Computed values

We ran RPBE//r2SCAN+rVV10 on the reaction GeH4(g) → GeH3* + H* (dissociative adsorption; GeH3 goes to the Si atom and H to the As atom) at the two atoms of one dimer (bare Si and bare As) on clean Si(001)-2×1 (2.36 nm² cell) (remark: r2SCAN+rVV10 missed its lab check on barriers; a lower path may exist) and found that its activation barrier from the adsorbed state is 0.93 eV, its TS energy vs. separated reactants is 1.07 eV and its effective energy barrier (largest climb from any state to any later state on the path) is 1.07 eV. When an In atom (neighbours O at 2.01, 2.11, 2.14, 2.16, 2.29 and 2.45 Å; nearest metal Ga at 3.10 Å; 2.45 Å from the defect) at an O vacancy (charge +2; the missing O was bonded to 1 In and 2 Ga; nearest metals Ga at 1.9 Å, In at 2.5 Å, Ga at 2.7 Å, In at 3.4 Å and Ga at 3.5 Å) in amorphous In-Ga mixed oxide with a molar In-to-Ga ratio of 1:1 is calculated with HSE06 ΔSCF on r2SCAN geometries (remark: not checked against measurements; a learned potential made the glass; includes a lasting rearrangement of the glass; without the cell's charged background, about 0.2 eV higher per unit of positive charge), the In 3d core-level binding energy shift relative to the In average in the defect-free film is 0.16 eV. When the reaction Ru(cyclo[C(C(CH3)2)CHCHC(CH3)CHCH])(chd)* → Ru(chd)* + cyclo[C(C(CH3)2)CHCHC(CH3)CHCH]* on Ru(0001) (chd: 1,3-cyclohexadiene) is calculated with RPBE//rev-vdW-DF2 (remark: this method puts whole depositions too far uphill; a bond is so stretched that an adsorbate may be little more than its pieces), the surface reaction energy ΔE, each adsorbate in its own cell is -1.33 eV. When a single Hf adatom on graphene is calculated with PBEsol (remark: the same calculation in r2SCAN+rVV10 missed its lab check on metal adatoms; functionals disagree on its spin), the adsorption energy relative to the free atom (negative = bound) is -1.957 eV. When a single Cu adatom at an A step (with a square microfacet), with Ni in every second site of its edge, of Cu(111) is calculated with PBEsol (remark: the same calculation in r2SCAN+rVV10 missed its lab check on metal adatoms; the added element's arrangement is assumed), the energy change on adsorbing a free atom at the step's foot (negative if bound) is -3.871 eV. We ran r2SCAN on N in an interstitial position (N_i) in hexagonal lanthanum(III) oxide (P-3m1) (in the lowest form on its migration path) (remark: not checked against measurements) and found that its defect relaxation volume in charge state -3 at EF = E_VBM is 14.9 Å^3 and its relaxation volume ΔV_rel of the -3 charge state, Fermi energy at the conduction band edge is 14.0 Å^3. When the reaction O-H* + SiMe3(NMe2) → O-SiMe3* + HNMe2 (SiMe3(NMe2) = (dimethylamino)trimethylsilane) on disordered RuO2 layer on Ru(0001), with 3.8 OH per nm² (a model of ruthenium's native oxide) (1.57 nm² cell) is calculated with rev-vdW-DF2//r2SCAN+rVV10 (remark: r2SCAN+rVV10 missed its lab check on barriers; a structure isn't fully relaxed; its electronic state is in doubt; one patch of a glass that a learned potential made; other bonds change too), the apparent activation energy relative to the separated reactants is -0.45 eV. When one NH3 molecule in a-Si:H supercell of composition H12Si108 (hydrogen atomic fraction 10%) (at one cell's bottleneck, in a ring of 12 Si atoms, centred 2.25 Å from the nearest atom of the undisturbed glass, closest contact H to H 1.79 Å, at the transition state) is calculated with r2SCAN+rVV10 (remark: a learned potential made the glass; bonds of the glass change; for the intact gas, which may also react with the glass; another electronic state may be lower; a lower path may be missing), the highest harmonic frequency of the guest (host atoms fixed) is 3450 cm⁻¹, the 2nd highest guest harmonic frequency in the frozen-host approximation is 3430 cm⁻¹, the rigid-host harmonic frequency ω of guest mode 3 (in descending order of frequency) is 3290 cm⁻¹, the guest harm. vib. freq. (4th highest, glass fixed) is 1560 cm⁻¹, the guest harm. vib. freq. (5th highest, glass fixed) is 1530 cm⁻¹ and the guest harm. vib. freq. (6th highest, glass fixed) is 1040 cm⁻¹.